crystal  case  method  remark  result
the gas-phase abstraction WCl6 + H → WCl5 + HCl  -  r2SCAN-D4//ωB97X-D3(BJ)  the same calculation in ωB97M-V missed its lab check on activation energies; a lower saddle may exist; strong spin-orbit coupling is left out  activation enthalpy at 298 K (from separated reactants, doublet path) -15.0 kJ/mol
the gas-phase reaction SiBr2(CH3)2 → SiBr(CH2)(CH3) + HBr  -  r2SCAN-D4//PBE0-D3(BJ)  the same calculation in ωB97M-V missed its lab check on main-group barriers; the saddle lies below the separated products  activation enthalpy at 298 K (one step) 290.6 kJ/mol
gas-phase abstraction from Zn(CH3)2 by atomic hydrogen to form Zn(CH2)(CH3) and H2  -  PBE0-D3(BJ)//ωB97X-D3(BJ)  the same calculation in ωB97M-V missed its lab check on activation energies  activation enthalpy at 298 K (from separated reactants, doublet path) 21.4 kJ/mol
gas-phase reaction Bi(NiPr2)3 → Bi(NHiPr)(NiPr2)2 + propene  -  r2SCAN-D4//PBE0-D3(BJ)  not checked against measurements  activation enthalpy at 298 K (one step) 221.3 kJ/mol
the gas-phase abstraction Ir(MeCp)(cod) + H → Ir(cyclo[C(CH2)CHCHCHCH])(cod) + H2  cod: 1,5-cyclooctadiene  ωB97M-V//ωB97X-D3(BJ)  this method missed its lab check on activation energies  activation enthalpy at 298 K (from separated reactants, doublet path) 30.5 kJ/mol
gas-phase silylation WH2Cp2 + Si2H6 → WH(SiH3)Cp2 + SiH4  -  PBE0-D3(BJ)//ωB97X-D3(BJ)  not checked against measurements; a lower saddle may exist  activation enthalpy at 298 K (from separated reactants, singlet path) 160.7 kJ/mol
gas-phase reaction SiMe3(NMe2) + H2O → SiMe3(OH) + HNMe2  -  ωB97M-V//PBE0-D3(BJ) in PySCF  not checked against measurements; the barrier from the reactants' complex may be much higher  activation enthalpy at 298 K (one step, from separated reactants) 79.3 kJ/mol
gas-phase reaction BH2(vinyl) → BH3 + C2H2  -  ωB97M-V  not checked against measurements; the saddle lies below the separated products  activation enthalpy at 298 K (one step) 170.1 kJ/mol; Gibbs energy of activation at 298 K and 1 bar (one step) 171 kJ/mol; Gibbs energy of activation at 500 K and 1 bar (one step) 172 kJ/mol; Gibbs energy of activation at 700 K and 1 bar (one step) 173 kJ/mol; activation entropy at 298 K and 1 bar (one step) -5 J/(mol K)
gas-phase reaction MoO2F2 + SiH4 → MoO2HF + SiH3F  -  CCSD(T)//PBE0-D3(BJ)  not checked against measurements  activation enthalpy at 298 K (one step, from separated reactants) 60.4 kJ/mol
the gas-phase oxygen transfer Ru(C6H6) + N2O → RuO(C6H6) + N2  -  PW6B95-D3(BJ)//ωB97X-D3(BJ) (ωB97X-V for some structures)  the same calculation in ωB97M-V missed its lab check on activation energies  activation enthalpy at 298 K (from separated reactants, singlet path) -6.8 kJ/mol
the gas-phase reaction WCp2H2 + HF → WCp2HF + H2  -  r2SCAN-D4//PBE0-D3(BJ)  not checked against measurements; the barrier from the reactants' complex may be much higher  activation enthalpy at 298 K (one step, from separated reactants) 149.6 kJ/mol
gas-phase abstraction from SiH3Cl by atomic hydrogen to form SiH3 and HCl  -  ωB97M-V//ωB97X-D3(BJ)  this method missed its lab check on activation energies; a lower saddle may exist  activation enthalpy at 298 K (from separated reactants, doublet path) 82.0 kJ/mol
homogeneous gas-phase silylation step TiI4 + Si2H6 → Ti(SiH3)I3 + SiH3I  -  CCSD(T)//ωB97X-D3(BJ)  not checked against measurements; its basis overbinds saddles with such heavy atoms, so the barrier is probably too low  activation enthalpy at 298 K (from separated reactants, singlet path) 157.2 kJ/mol
gas-phase ligand exchange Si(CH3)3(N(CH3)2) + AlCl3 → SiCl(CH3)3 + Al(N(CH3)2)Cl2  -  PW6B95-D3(BJ)//ωB97X-D3(BJ)  not checked against measurements; the saddle lies below the separated products  activation enthalpy at 298 K (from separated reactants, singlet path) -19.4 kJ/mol
IrF6 + N2H4 → Ir(NH2NH)F5 + HF (gas-phase protonolysis)  -  PBE0-D3(BJ)//ωB97X-D3(BJ)  the same calculation in ωB97M-V missed its lab check on activation energies; strong spin-orbit coupling is left out  activation enthalpy at 298 K (from separated reactants, quartet path) -37.4 kJ/mol
gas-phase reaction Al(NEtMe)3 → Al(NHMe)(NEtMe)2 + C2H4  -  ωB97M(2)//PBE0-D3(BJ)  not checked against measurements  activation enthalpy at 298 K (one step) 283.8 kJ/mol
gas-phase reaction Si(CH3)3(OCH3) + cyclo[CH2SiH2CH2SiH2] → Si(CH3)3(CH2SiH2CH2SiH2OCH3)  second reactant: a molecular model of a carbosilane ring of two Si; surface modeled: a low-k organosilicate  ωB97M-V//ωB97X-D3(BJ)  not checked against measurements  activation enthalpy at 298 K (from separated reactants, singlet path) 155.3 kJ/mol
gas-phase reaction AsH2(NEtMe) → AsH3 + MeN=CHMe  -  r2SCAN-D4//ωB97M-V  not checked against measurements  activation enthalpy at 298 K (one step) 228.8 kJ/mol
gas-phase reaction ZnH(OEt) → ZnH2 + MeCHO  -  r2SCAN-D4//PBE0-D3(BJ)  not checked against measurements  activation enthalpy at 298 K (one step) 125.5 kJ/mol
the gas-phase reaction Zn(N(CH3)2)(C2H5) → ZnH(N(CH3)2) + C2H4  -  ωB97M-V//PBE0-D3(BJ)  this method missed its lab check on main-group barriers  activation enthalpy at 298 K (one step) 199.9 kJ/mol
the gas-phase reaction CH3NHCH2CH2N(CH3)CH3 → CH3N(CH3)CHCH2 + CH3NH2  -  r2SCAN-D4//PBE0-D3(BJ)  the same calculation in ωB97M-V missed its lab check on main-group barriers  activation enthalpy at 298 K (one step) 254.7 kJ/mol
gas-phase reaction Ru(chd)(CO)2 + HOSiH2OSiH2OH → RuH(OSiH2OSiH2OH)(chd)(CO)2  second reactant: a molecular model of a pair of neighbouring silanols; surface modeled: silica; chd: 1,3-cyclohexadiene  r2SCAN-D4//ωB97X-D3(BJ)  not checked against measurements; a proton relay through the neighboring OH wasn't searched, and can be far lower  activation enthalpy at 298 K (from separated reactants, singlet path) 60.6 kJ/mol
gas-phase reaction Nb((CH3)3CN)(N(CH3)2)3 → NbH((CH3)3CN)(N(CH3)2)2 + CH3NCH2  -  rev-vdW-DF2//PBE0-D3(BJ)  the same calculation in ωB97M-V missed its lab check on main-group barriers; the saddle lies below the separated products  activation enthalpy at 298 K (one step) 165.8 kJ/mol
gas-phase reaction Ca(NMe2)2 → CaH(NMe2) + MeN=CH2  -  CCSD(T)//PBE0-D3(BJ)  not checked against measurements; the saddle lies below the separated products  activation enthalpy at 298 K (one step) 87.6 kJ/mol
gas-phase reaction Si(NHMe)(NMe2)3 → SiH(NMe2)3 + HN=CH2  -  ωB97M(2)//PBE0-D3(BJ)  not checked against measurements  activation enthalpy at 298 K (one step) 332.0 kJ/mol
the gas-phase reaction Ir(Me-amd)(CO)2 + NH3 → Ir(NH2)(CO)2 + HMe-amd  Me-amd: N,N'-dimethylacetamidinato  ωB97M-V//PBE0-D3(BJ)  not checked against measurements; the saddle lies below the separated products; the reactants first form a complex; the barrier from the reactants' complex may be much higher  activation enthalpy at 298 K (one step, from separated reactants) -14.3 kJ/mol; Gibbs energy of activation at 298 K and 1 bar (one step, from separated reactants) 37 kJ/mol; Gibbs energy of activation at 500 K and 1 bar (one step, from separated reactants) 70 kJ/mol; Gibbs energy of activation at 700 K and 1 bar (one step, from separated reactants) 103 kJ/mol
gas-phase addition pathway from MoO2F2 + SiH4 to Mo(SiH3O)(OH)F2  -  PBE0-D3(BJ)//ωB97X-D3(BJ)  not checked against measurements  activation enthalpy at 298 K (from separated reactants, singlet path) 146.4 kJ/mol
the gas-phase silylation TiBr4 + SiH2Cl2 → Ti(SiHCl2)Br3 + HBr  -  r2SCAN-D4//ωB97X-D3(BJ)  not checked against measurements  activation enthalpy at 298 K (from separated reactants, singlet path) 187.4 kJ/mol
SiCl(CH3)3 + N2H4 → Si(CH3)3(NHNH2) + HCl (gas-phase protonolysis)  -  PBE0-D3(BJ)//ωB97X-D3(BJ)  the same calculation in ωB97M-V missed its lab check on activation energies  activation enthalpy at 298 K (from separated reactants, singlet path) 65.5 kJ/mol
gas-phase silylation Cu(P(CH3)3)(acac) + SiH4 → Cu(P(CH3)3)(SiH3) + Hacac  Hacac: acetylacetone (enol), acac: acetylacetonate  PW6B95-D3(BJ)//ωB97X-D3(BJ)  not checked against measurements  activation enthalpy at 298 K (from separated reactants, singlet path) 109.2 kJ/mol
the gas-phase reaction Ir(MeCp)(CO)2 + H2 → IrH(CO)2 + MeCpH  -  ωB97M-V//PBE0-D3(BJ)  not checked against measurements; the saddle lies below the separated products; oxidative addition wasn't searched  activation enthalpy at 298 K (one step, from separated reactants) 163.4 kJ/mol; Gibbs energy of activation at 298 K and 1 bar (one step, from separated reactants) 200 kJ/mol; Gibbs energy of activation at 500 K and 1 bar (one step, from separated reactants) 225 kJ/mol; Gibbs energy of activation at 700 K and 1 bar (one step, from separated reactants) 252 kJ/mol
gas-phase reaction WF6 + Si(OH)(CH3)(OSiH3)2 → W(OSi(CH3)(OSiH3)2)F5 + HF  second reactant: a molecular model of a silanol beside a methyl; surface modeled: a low-k organosilicate  r2SCAN-D4//ωB97X-D3(BJ)  not checked against measurements  activation enthalpy at 298 K (from separated reactants, singlet path) 38.8 kJ/mol